Crystal	Symmetry	Case	Functional	Calculated E<sub>gap</sub> [eV]
HgZnSSe	P3m1	(11-20) surface, 8.1 Å film	WC	1.4